DFT results

Q: What does DD-PBE0 on HSE06 geometries give for substitutional rhodium on the zirconium site (RhZr) in monoclinic ZrO2 [P21/c, No. 14] (charge 0, spin 1/2, about C1 symmetry, nucleus: Zr with 7 O at 2.07 to 2.27 Å, 3.61 Å from the atom with the most spin)?
A: The local spin population from Voronoi analysis is 0.002 electrons.

Q: What does LAK on r2SCAN geometries give for an O atom (bonded to 3 Ga; 1.92 Å from the defect) at interstitial H (charge -1; as a hydroxyl; nearest metals Ga at 2.5 Å, Ga at 2.5 Å, Ga at 2.5 Å, Zn at 2.6 Å and Ga at 3.2 Å) in a-GaZnO (Ga:Zn = 5:1) (remark: such values missed their lab check; a learned potential made the glass; metals trap two of the electrons)?
A: The ¹⁷O C_Q is 3.47 MHz.

Task: estimate the r2SCAN ΔSCF on r2SCAN+rVV10 geometries result for a Hf atom (bonded to 4 N, and to O of the surface) of intact adsorbed Hf(NEtMe)4 on amorphous Al2O3 with 7.2 OH per nm² (coverage 0.45 per nm²) (remark: its lab check passed, but had no case like this; one small patch, and a learned potential made the glass; the surface is metastable, as it has a lower form; its calibration, in a metal, may not carry over; at best metastable, as a reacted form is lower; less sure for a transition metal in a compound).
Answer: Hf 4f7/2 core ionization energy (relative to the vacuum level of the surface with no adsorbate, calibrated using one experimental peak) 20.88 eV

Task: estimate the RPBE//rev-vdW-DF2 result for the CH3CH2OH* → CH3CH2O* + H* step on the (111) facet of Ir precovered with 1.9 hfac per nm² (1.61 nm² cell, hfac: hexafluoroacetylacetonate) (remark: any barrier to entering the layer is left out).
Answer: transition-state energy referenced to the vapor-phase reactant 1.08 eV

Q: What does DFT-HSE06 give for the zinc–vacancy complex (ZnGa–VAs) in CuAu-I ordered GaInAs2 [P-4m2, No. 115] (an ordered alloy, in its lowest form at each charge) (remark: not checked against measurements)?
A: The hydrostatic strain-induced shift in formation energy for charge state q = +2 at ΔV/V = +1.5%, with E_F at the valence band maximum is -146 meV, the change in defect formation energy at +2% biaxial strain in the (001) plane for charge state +2, with the Fermi level at the VBM is -301 meV and the strain-induced shift in formation energy for the lowest-energy defect orientation, uniaxial stress along tetragonal [100], +1% strain, q = +2, E_F = E_VBM is -45 meV.

Q: What does DD-PBE0 on HSE06 geometries give for the aluminum–nitrogen complex (AlZr–NO) in ZrHfO4 [Pc, No. 7] (polar orthorhombic phase, Hf and Zr in alternate (001) planes, charge +1, spin 1/2, on the O site with 1 Hf and 2 Zr at a mean 2.11 Å, about C1 symmetry)?
A: The integrated spin density summed over all Al sites is 0.00 electrons, the integrated spin density summed over all Hf sites is 0.00 electrons, the integrated spin density summed over all N sites is 0.81 electrons, the integrated spin density summed over all O sites is 0.18 electrons and the integrated spin density summed over all Zr sites is 0.01 electrons.

Q: What does DFT-r2SCAN give for an In atom (with a share of the trapped electrons; neighbours O at 2.09, 2.20 and 2.21 Å; nearest metal In at 2.80 Å; 2.71 Å from the defect) at interstitial H (charge -1; as a hydroxyl; nearest metals Ga at 2.3 Å, Ga at 2.6 Å, In at 2.7 Å, Ga at 2.8 Å and Ga at 3.1 Å) in a-InGaO (In:Ga = 1:5) (remark: not checked against measurements; a learned potential made the glass; metals trap two of the electrons, and in HSE06 such forms are almost never as stable as charge +1; without the cell's charged background, about 0.2 eV higher per unit of positive charge; with the core hole its sign may differ)?
A: The In 1s XPS binding energy shift (initial-state approximation) referenced to the mean of all In sites in the defect-free film is 0.04 eV and the defect-induced initial-state shift in the In 1s binding energy of the same atom is -0.12 eV.

Q: What does optB88-vdW//rev-vdW-DF2 give for the reaction Mo(CH2CHCH2)Cp(CO)2* → Mo(CH2CHCH2)(CO)2* + (Cp)* on Mo(321) precovered with 10.8 NH per nm² (1.67 nm² cell) (remark: the same calculation in rev-vdW-DF2 missed its lab check on clean surfaces' barriers; the path may rise further; only an estimate, as no saddle converged)?
A: The transition-state energy referenced to the vapor-phase reactant is 1.02 eV.

Task: estimate the HSE06 on r2SCAN geometries result for an excess Rh atom in non-crystalline Si4O5N2 (charge +2, Fermi level at mid-gap, mean over cells' lowest sites) (remark: not checked against measurements; a learned potential made the glass; an electronic state is unsure).
Answer: solution energy (atomic Rh reference) 0.21 eV

Q: What does r2SCAN on HSE06 geometries give for substitutional platinum on the germanium site (PtGe) in tetragonal GeO2 (charge +1, spin 1/2, about D2h symmetry, nucleus: Ge with 6 O at 1.87 to 1.93 Å, 3.47 Å from the atom with the most spin, mean of 4 alike)?
A: The nuclear quadrupole coupling constant C_Q of ⁷³Ge is 17.4 MHz and the local spin population from Voronoi analysis is -0.001 electrons.

Q: What does rev-vdW-DF2 give for an antiparallel bilayer of SnS2 sliding from AbC AcB to AbC BaC stacking (under a vertical pressure of 2 GPa, sites lettered from the bottom, anions in capitals) (remark: not checked against measurements)?
A: The interlayer shear strength is 795 MPa.

Q: What does RPBE give for a Si dangling bond (backed by three O) near the interface of SiO2 on Si(001) (model 3) (3.6 Å into the amorphous SiO2 from interface 2, total charge 0, reaction: Si-H + HCl → Si-Cl + H2) (remark: one path at one site in one model; not checked against measurements)?
A: The barrier for the forward reaction is 1.48 eV, the reverse barrier is 1.86 eV and the energy difference between final and initial states, E_f − E_i is -0.38 eV.

Q: What does RPBE//rev-vdW-DF2 give for N adlayer on the Rh(100) surface (1.16 nm² cell)?
A: The integral formation energy per adsorbate at 0.9 nm⁻², referred to gaseous N2 is -0.13 eV, the integral formation energy per adsorbate at 3.4 nm⁻², referred to gaseous N2 is -0.12 eV, the integral formation energy per adsorbate at 5.2 nm⁻², referred to gaseous N2 is -0.08 eV, the integral formation energy per adsorbate at 6.9 nm⁻², referred to gaseous N2 is -0.08 eV and the integral formation energy per adsorbate at 7.7 nm⁻², referred to gaseous N2 is 0.07 eV.

Q: What does RPBE//rev-vdW-DF2 give for the reaction CH3CH2CH* → CH3CH2C* + H* on Mo/Si-terminated tetragonal MoSi2(110) (remark: not checked against measurements)?
A: The ΔE_r (each adsorbed species calculated separately) is -0.44 eV.

Task: estimate the r2SCAN+rVV10 result for α-quartz SiO2(10-10) with 7.6 vicinal silanols per nm², after adsorbing 6.1 HCl per nm² (1.31 nm² cell) (remark: from a provisional projection).
Answer: initial-state average ICOHP of the back bonds to O left unbroken, for surface Si that gains 1 added Cl neighbours -8.96 eV and back-bond strength as mean ICOHP after modification, intact Si–O bonds of surface Si bonded to 1 added Cl -8.81 eV

Q: What does DFT-r2SCAN give for the (100) facet of SnCu3 [Pmmn, No. 59] (D0a structure, axes b < c < a, 16.4 Å slab, relaxed in the 1×1 cell, cut between atomic planes 1.35 Å apart, with Cu and Sn outermost on one side and Cu on the other, on the side cut with Cu and Sn outermost, for the Cu atom 1.45 Å below the outermost atom)?
A: The z − z_bulk (z along the outward surface normal) is 0.03 Å, the in-plane shift Δr_∥ from the bulk lattice site is 0.06 Å, the partial charge from Bader analysis is -0.11 e and the nearest-neighbor Cu-Cu distance is 2.575 Å.